We ran r2SCAN+rVV10 on Mg7Bi3N2 [Cmmm] and found that its formation energy is -0.5 eV/atom.